First-principles data

Within DFT (LDA), CdGaAlSe$_2$TeS (No. 1) (remark: doubtful: it includes the strain energy of another functional's geometry) is found to have an energy of formation of -0.64 eV/atom.